Calculated properties

According to r2SCAN+U, double perovskite Sm₂NiMnO₆ has an avg. on-site spring constant k of Sm of 214 N/m, an avg. on-site spring constant k of Ni of 221 N/m, an avg. on-site spring constant k of Mn of 462 N/m and an avg. on-site spring constant k of O of 191 N/m.
According to r²SCAN, AgSbO3 (Fd-3m) has a heat of formation of -1.15 eV per atom.